Computed values

Within optB88-vdW//rev-vdW-DF2, the reaction Si₂H₆* + Cl* → SiH₃SiH₂* + HCl* on the Si/Ti-terminated Ti₅Si₃(0001) surface (remark: the same calculation in rev-vdW-DF2 missed its lab check; the program warned about an electronic state; a much lower path may exist) is found to have an activation barrier from the separately adsorbed reactants of 3.25 eV.

the reaction of adsorbed N₂H₄ with adsorbed I to give adsorbed NH₂NH and adsorbed HI on Mo(321) pre-covered with 5.4 I atoms per nm² (slab cell with a surface area of 1.11 nm²) was studied in rev-vdW-DF2 (remark: this method missed its lab check on clean surfaces' barriers; the layer rearranges into a higher form than its reference, and a lower one may exist), where its activation barrier from the separately adsorbed reactants equals 1.41 eV and its reverse activation barrier from the separately adsorbed products equals 0.35 eV.

Within RPBE//rev-vdW-DF2, the reaction Rh(acac)(cod)* + O* → Rh(cyclo[CH2CH2CHCHCH2CHCHCH])(acac)* + OH* on Rh(211) (acac: acetylacetonate, cod: 1,5-cyclooctadiene) (remark: the barrier may be far too high, as the path may not begin at the reactant's lowest pose) is found to have an activation barrier from the separately adsorbed reactants of 1.79 eV.

the elementary step Al(CH₃)₂Cl* + NiCl₂* → Al(CH₃)₂Cl₂* + NiCl* on Al/Ni-terminated NiAl(110) was studied in RPBE//rev-vdW-DF2 (remark: further bonds break past the saddle), where its activation barrier from the separately adsorbed reactants equals 0.38 eV.

the reaction HfCp2* + H* → Hf(Cp)* + CpH* on Si-terminated HfSi(210) (axes b < c < a) was studied in r2SCAN+rVV10//rev-vdW-DF2 (remark: the same calculation in rev-vdW-DF2 missed its lab check; the saddle is only one stage's, and another may be higher; a lower path, on which other bonds change too, may exist; DFT didn't follow the whole path), where its activation barrier from the separately adsorbed reactants equals 1.49 eV.

the reaction Co(tmeda)Cl2* + O* → Co(CH3N(CH3)CH2CHN(CH3)CH3)Cl2* + OH* on Co(0001) (tmeda: tetramethylethylenediamine) was studied in rev-vdW-DF2 (remark: this method missed its lab check; a bond is so stretched that an adsorbate may be little more than its pieces; the barrier may be far too high, as the path may not begin at the reactant's lowest pose; further bonds break past the saddle), where its activation barrier from the separately adsorbed reactants equals 2.70 eV.

Within RPBE//rev-vdW-DF2, the reaction Ru(CO)5* + O* → Ru(CO)4* + CO2* on Ru(0001) (remark: a ligand is bound by another atom than usual; the barrier may be far too high, as the path may not begin at the reactant's lowest pose; the path's real top is probably higher; only an estimate, as no saddle converged) is found to have an activation barrier from the separately adsorbed reactants of 1.25 eV.

the elementary step Al(CH₃CH(CH₂)CH₃)2* + RuCl₄* → Al(CH₃CH(CH₂)CH₃)2Cl* + RuCl₃* on RuAl(110) with mixed Al/Ru termination was studied in RPBE//rev-vdW-DF2, where its activation barrier from the separately adsorbed reactants equals 1.21 eV.

Within optB88-vdW//rev-vdW-DF2, adsorbed HCl + adsorbed O → adsorbed OH + adsorbed Cl over Ni(111) (remark: the same calculation in rev-vdW-DF2 missed its lab check; the path may rise further; only an estimate, as no saddle converged; the top lies below the separated reactants or products) is found to have an activation barrier from the separately adsorbed reactants of -0.06 eV.

the reaction NH3* + F* → NH2* + HF* on Ir(100) was studied in RPBE//rev-vdW-DF2 (remark: a lower minimum lies just before the saddle), where its activation barrier from the separately adsorbed reactants equals 0.83 eV.

the reaction Ni(tmeda)Cl2* + Si* → Ni(tmeda)Cl* + SiCl* on Ni/Si-terminated NiSi(111) precovered with 2.6 Si per nm² (1.54 nm² cell, tmeda: tetramethylethylenediamine) was studied in rev-vdW-DF2 (remark: this method missed its lab check on clean surfaces' barriers; an adsorbed state may be short-lived; further bonds break past the saddle), where its activation barrier from the separately adsorbed reactants equals 0.49 eV.

Within rev-vdW-DF2, the surface reaction of adsorbed NH₃ with adsorbed I, giving adsorbed NH₂ and HI, on the Al-terminated (110) face of D0₂₃-type ZrAl₃ (remark: this method missed its lab check) is found to have an activation barrier from the separately adsorbed reactants of 1.92 eV.

Within optB88-vdW//rev-vdW-DF2, the elementary step CH₂C(O)CHC(CH₂)O* + O* → CH₂C(O)CHC(CH)O* + OH* on Pt(111) (remark: the same calculation in rev-vdW-DF2 missed its lab check) is found to have an activation barrier from the separately adsorbed reactants of 1.67 eV.

Within RPBE//rev-vdW-DF2, the surface reaction MoF₅(ads) + SiCl₃(ads) → MoF₄(ads) + SiCl₃F(ads) on Si-terminated Mo₅Si₃(110) (remark: a much lower path may exist; further bonds break past the saddle) is found to have an activation barrier from the separately adsorbed reactants of 1.77 eV.

the reaction MoCl₄(a) + Si(a) → MoCl₃(a) + SiCl(a) on Mo/Si-terminated (110) tetragonal MoSi₂ was studied in r2SCAN+rVV10//rev-vdW-DF2 (remark: the same calculation in rev-vdW-DF2 missed its lab check), where its activation barrier from the separately adsorbed reactants equals 1.27 eV.

Within rev-vdW-DF2, the reaction Ta(NH2)Cp2* + H* → Ta(NH2)(Cp)* + CpH* on N-terminated ε-TaN(10-11) (remark: this method missed its lab check; only an estimate, as no saddle converged) is found to have an activation barrier from the separately adsorbed reactants of 1.75 eV.

Within r2SCAN+rVV10//rev-vdW-DF2, SiH₄* + Cl* → SiH₃* + HCl* on Si-terminated NiSi₂(111) with a Cl precoverage of 9.5 per nm² (slab cell with a surface area of 1.15 nm²) (remark: the same calculation in rev-vdW-DF2 missed its lab check on clean surfaces' barriers; the surface itself rearranges; the barrier may be too high, as the path starts above the reactants' lowest state; the layer rearranges into a higher form than its reference, and a lower one may exist) is found to have an activation barrier from the separately adsorbed reactants of 3.03 eV.

Within rev-vdW-DF2, the reaction Cu(hfac)2* + H* → Cu(hfac)* + Hhfac* on Al-terminated θ-CuAl2(001) precovered with 10.9 H per nm² (1.83 nm² cell, Hhfac: hexafluoroacetylacetone (enol), hfac: hexafluoroacetylacetonate) (remark: this method missed its lab check on clean surfaces' barriers; the surface itself rearranges; the layer rearranges into a higher form than its reference, and a lower one may exist; it may split as it lands; only an estimate, as no saddle converged) is found to have an activation barrier from the separately adsorbed reactants of 0.89 eV.

the reaction ZrBr* + H* → Zr* + HBr* on Si-terminated ZrSi2(021) (axes c < a < b) was studied in RPBE//rev-vdW-DF2 (remark: the path's real top is probably higher; probably too high; only an estimate, as no saddle converged; the top lies below the separated reactants or products), where its activation barrier from the separately adsorbed reactants equals 2.57 eV.

the reaction NiCp(NO)* + H* → Ni(NO)* + CpH* on Al-terminated Ni2Al3(10-11) was studied in r2SCAN+rVV10//rev-vdW-DF2 (remark: the same calculation in rev-vdW-DF2 missed its lab check; probably too high; only an estimate, as no saddle converged), where its activation barrier from the separately adsorbed reactants equals 2.48 eV.

Within r2SCAN+rVV10//rev-vdW-DF2, the reaction TiBr4* + Al* → TiBr3* + AlBr* on Al-terminated γ-TiAl(110) precovered with 17.5 Al per nm² (1.37 nm² cell) (remark: the same calculation in rev-vdW-DF2 missed its lab check on clean surfaces' barriers; the energy of spin polarization is rev-vdW-DF2's; the slab's lower magnetic state isn't used) is found to have an activation barrier from the separately adsorbed reactants of 0.47 eV and an energy of the transition state less that on the clean surface, both relative to the gas of 0.84 eV.

Within r2SCAN+rVV10//rev-vdW-DF2, the reaction NbBr5* + H* → NbBr4* + HBr* on Si-terminated NbSi2(10-12) precovered with 9.8 H per nm² (1.53 nm² cell) (remark: the same calculation in rev-vdW-DF2 missed its lab check on clean surfaces' barriers; the surface itself rearranges; the layer rearranges into a higher form than its reference, and a lower one may exist; it may split as it lands; the barrier may be too high, as the path starts above the reactants' lowest state; the saddle has no imaginary mode on a rigid slab) is found to have an activation barrier from the separately adsorbed reactants of 1.82 eV.

Within optB88-vdW//rev-vdW-DF2, the reaction Cu(P(CH3)3)(Cp)* + O* → Cu(cyclo[CCHCHCHCH])(P(CH3)3)* + OH* on Cu(111) (remark: the same calculation in rev-vdW-DF2 missed its lab check) is found to have an activation barrier from the separately adsorbed reactants of 0.83 eV.

Within r2SCAN+rVV10//rev-vdW-DF2, TiI₄* + H* → TiI₃* + HI* on Al-terminated Al₃Ti(110) with a H precoverage of 17.1 per nm² (slab cell with a surface area of 1.4 nm²) (remark: the same calculation in rev-vdW-DF2 missed its lab check on clean surfaces' barriers; the surface itself rearranges; the layer rearranges into a higher form than its reference, and a lower one may exist; an adsorbed state may be short-lived; it may split as it lands; close to its periodic image, so may depend on the cell's size; the search may have missed a lower arrangement of the layer) is found to have an activation barrier from the separately adsorbed reactants of 1.52 eV.